[PBE+D3] trigonal SiSSe (space group P3m1), substitutional Sb on the Si site, 1/9 substitution (remark: doubtful): net spin magnetisation per cell = 0.476 μ_B, maximum site-projected spin moment = 0.050 μ_B
[rev-vdW-DF2] trigonal SnSSe (space group P3m1), neutral vacant Se site (site 1 of 2), periodic cell with 24 atoms: net spin magnetisation per cell = 0.097 μ_B, maximum site-projected spin moment = 0.014 μ_B
[r2SCAN] matlockite-type SrFCl, substitutional S on the Cl site, 1/8 substitution: net spin magnetisation per cell = 0.999 μ_B, maximum site-projected spin moment = 0.515 μ_B
[LDA] γ-gallium selenide, neutral antisite Se on the Ga sublattice (site 2 of 2), -1% biaxial strain in the (0001) plane, 28-atom supercell: net spin magnetisation per cell = 0.998 μ_B, maximum site-projected spin moment = 0.355 μ_B
[PBE] rhombohedral ordered AlP₀.₅As₀.₅ (space group R3m), substitutional Ge on the P site (site 1 of 2), 1/8 substitution (remark: doubtful: the moment doesn't fit the electron count, so bands are partly filled on this k-mesh): net spin magnetisation per cell = 0.548 μ_B, maximum site-projected spin moment = 0.058 μ_B
[PBE] anhydrite (calcium sulfate), substitutional Y on the Ca site, doped with 25% yttrium: net spin magnetisation per cell = 0.969 μ_B, maximum site-projected spin moment = 0.329 μ_B
[r2SCAN+D3(BJ)] trigonal In₂Ga₅AlSe₈ (space group P3m1), substitutional Hg on the Ga site (site 5 of 5), 1/20 substitution (remark: doubtful: the moment doesn't fit the electron count, so bands are partly filled on this k-mesh): net spin magnetisation per cell = 0.556 μ_B, maximum site-projected spin moment = 0.035 μ_B
[PBE] orthorhombic lithium chloride (LiCl) (space group Immm), substitutional O on the Cl site, 1-in-16 doping, with +1.6% equibiaxial strain parallel to (110): net spin magnetisation per cell = 1 μ_B, maximum site-projected spin moment = 0.918 μ_B
[revPBE] corundum-type thallium(III) oxide, neutral vacant Tl site, periodic cell with 30 atoms (remark: doubtful: the moment doesn't fit the electron count, so bands are partly filled on this k-mesh): net spin magnetisation per cell = 3.125 μ_B, maximum site-projected spin moment = 0.582 μ_B
[PBEsol] tetragonal cadmium chromium sulfide (CdCr₂S₄) (space group I4₁/amd), substitutional Ga on the Cd site, 1/4 substitution (remark: doubtful: the moment doesn't fit the electron count, so bands are partly filled on this k-mesh): net spin magnetisation per cell = 23.11 μ_B, maximum site-projected spin moment = 2.663 μ_B
[optB88-vdW] 2H-tungsten diselenide, neutral vacant W site, +2.4% biaxial strain in the (0001) plane, 24-atom supercell (remark: doubtful: the moment doesn't fit the electron count, so bands are partly filled on this k-mesh): net spin magnetisation per cell = 1.482 μ_B, maximum site-projected spin moment = 0.266 μ_B
[PBEsol] rhombohedral Li₂TaNbO₆ (space group R3), substitutional Mo on the Ta site, 1/4 substitution (remark: doubtful): net spin magnetisation per cell = 0.333 μ_B, maximum site-projected spin moment = 0.129 μ_B
[PBEsol] monoclinic ordered Mg₀.₄Zn₀.₆S (space group Cm), substitutional As on the S site (site 1 of 5), 1/15 substitution: net spin magnetisation per cell = 1 μ_B, maximum site-projected spin moment = 0.257 μ_B
[PBE] monoclinic LaYTa₂O₈ (space group C2), neutral vacant Ta site (site 1 of 2), periodic cell with 24 atoms: net spin magnetisation per cell = 1 μ_B, maximum site-projected spin moment = 0.398 μ_B
[LDA] InGa3Al2N6 (space group P3m1), Se substituting for N (site 5 of 6), 1 in 18 (remark: doubtful): net spin magnetisation per cell = 0.109 μ_B, maximum site-projected spin moment = 0.016 μ_B
[PBE] rhombohedral NaCrSe₂ (space group R3̄m), substitutional Mg on the Na site, 1/7 substitution: net spin magnetisation per cell = 22 μ_B, maximum site-projected spin moment = 3.163 μ_B
[PBEsol] tetragonal YSc₂InN₄ (space group I4̄m2), neutral vacant In site, periodic cell with 32 atoms (remark: doubtful): net spin magnetisation per cell = 0.365 μ_B, maximum site-projected spin moment = 0.071 μ_B
[r2SCAN+D3(BJ)] hexagonal ordered GaSe₀.₅S₀.₅ (space group P6̄m2), substitutional P on the S site, 1/8 substitution (remark: doubtful: the moment doesn't fit the electron count, so bands are partly filled on this k-mesh): net spin magnetisation per cell = 0.555 μ_B, maximum site-projected spin moment = 0.085 μ_B
[PBE] Na2HCl (space group C2/m), S substituting for Cl, under +0.5% of biaxial strain in the (10-10) plane ({211} on the underlying cubic axes), 1 in 9: net spin magnetisation per cell = 0.999 μ_B, maximum site-projected spin moment = 0.462 μ_B
[vdW-DF2] orthorhombic ordered Hf₀.₅Ti₀.₅O₂ (space group Pmn2₁), neutral vacant Ti site, periodic cell with 24 atoms: net spin magnetisation per cell = 2 μ_B, maximum site-projected spin moment = 0.932 μ_B
[r2SCAN] tetragonal KLaHf₂O₆ (space group I4̄2m), neutral antisite La on the Hf sublattice, periodic cell with 40 atoms: net spin magnetisation per cell = 1 μ_B, maximum site-projected spin moment = 0.088 μ_B
[r2SCAN] tetragonal ordered In₀.₅Al₀.₅P (space group P4̄m2), substitutional Ge on the Al site, 1/8 substitution (remark: doubtful): net spin magnetisation per cell = 0.179 μ_B, maximum site-projected spin moment = 0.022 μ_B
[TASK] 3C-silicon carbide, substitutional P on the C site, 1/16 substitution (remark: doubtful): net spin magnetisation per cell = 0.104 μ_B, maximum site-projected spin moment = 0.003 μ_B
[revPBE] rhombohedral BiFeO3 (space group R3c), Sn substituting for Bi, 1 in 6 (remark: doubtful): net spin magnetisation per cell = 0.013 μ_B, maximum site-projected spin moment = 3.759 μ_B
[PBE] GeBi2Te4, neutral Te-on-Bi antisite in a sheet, 28-atom cell (remark: doubtful: the moment doesn't fit the electron count, so bands are partly filled on this k-mesh): net spin magnetisation per cell = 0.556 μ_B, maximum site-projected spin moment = 0.145 μ_B
[PBE+D3] monoclinic GaAl₂AsSb₂ (space group Cm), neutral vacant Sb site, periodic cell with 30 atoms (remark: doubtful: the moment doesn't fit the electron count, so bands are partly filled on this k-mesh): net spin magnetisation per cell = 0.718 μ_B, maximum site-projected spin moment = 0.248 μ_B
[PBE+D3(BJ)] monoclinic Cd₅ZnS₅Se (space group P2), substitutional As on the S site (site 2 of 3), 1/10 substitution (remark: doubtful): net spin magnetisation per cell = 0.333 μ_B, maximum site-projected spin moment = 0.202 μ_B
[PBE] cubic Li₃SbTe₄ (space group P4̄3m), substitutional P on the Te site, 1/16 substitution: net spin magnetisation per cell = 0.998 μ_B, maximum site-projected spin moment = 0.256 μ_B
[PBEsol] tetragonal Li₄PbSe₂I₂ (space group P4/mmm), neutral vacant Pb site, periodic cell with 36 atoms (remark: doubtful: the moment doesn't fit the electron count, so bands are partly filled on this k-mesh): net spin magnetisation per cell = 0.920 μ_B, maximum site-projected spin moment = 0.142 μ_B
[PBE+D3(BJ)] monoclinic ordered Mg₀.₆Zn₀.₄O (space group C2/m), neutral vacant Mg site (site 2 of 2), periodic cell with 30 atoms (remark: doubtful: the moment doesn't fit the electron count, so bands are partly filled on this k-mesh): net spin magnetisation per cell = 1.61 μ_B, maximum site-projected spin moment = 0.095 μ_B
[HSE06] trigonal ordered Sn₀.₅Si₀.₅C (space group P3m1), substitutional Sb on the Sn site (site 1 of 3), 1/9 substitution (remark: doubtful): net spin magnetisation per cell = 0.500 μ_B, maximum site-projected spin moment = 0.010 μ_B
[LDA] rhombohedral ordered ZnS₀.₅Se₀.₅ (space group R3m), substitutional Bi on the Zn site (next to 3 S and 1 Se), 1/14 substitution: net spin magnetisation per cell = 1 μ_B, maximum site-projected spin moment = 0.501 μ_B